First-principles data

The (1 0 0) surface of orthorhombic KIO2F2 in Pca21 (12.4-Å-thick slab) was studied in vdW-DF, where its ionization potential equals 6.01 eV.
The (010) surface of InGaAl3Sb5 in Imm2 (6.6 Å film) was studied in r²SCAN, where its ionization potential equals 4.92 eV.
The (1 0 1) surface of tetragonal Ga2Te5 in I4/m (15.4-Å-thick slab) was studied in N12-SX, where its ionization potential equals 5.36 eV.
The (11-20) surface of trigonal In2Ga2AsSb3 in P3m1 (8.8-Å-thick slab) was studied in DFT-LDA, where its ionization potential equals 4.96 eV.